Computed values

Crystal	Symmetry	Case	Theory	Remark	Result
Au₃Y	Pmmn	-	DFT (PBEsol)	-	mean density of states in a window of roughly ±0.4 eV centred on EF 0.354 states/eV per atom; shear modulus (VRH average) 34.38 GPa; Hill Young's modulus EH 94.44 GPa; Poisson's ratio (Hill) 0.373; longitudinal sound velocity vl (polycrystalline) 3.397 km s⁻¹; speed of sound (shear waves, polycrystal) 1.527 km s⁻¹
PtAg3	P-6m2	-	DFT (r2SCAN)	-	mean density of states in a window of roughly ±0.4 eV centred on EF 0.314 states/eV per atom
Co₇Fe₅	P3m1	-	hybrid DFT (HSE06)	doubtful: the cells may be in different spin or electronic states, so their differences needn't come from the stated change	mean density of states in a window of roughly ±0.4 eV centred on EF 0.492 states/eV per atom; spin polarization near the Fermi level -57.13 %
BiCuPd₁₄	Amm2	neutral Cu_Pd defect (site 2 of 7), 32-atom supercell	DFT (PBEsol)	-	mean density of states in a window of roughly ±0.4 eV centred on EF 1.261 states/eV per atom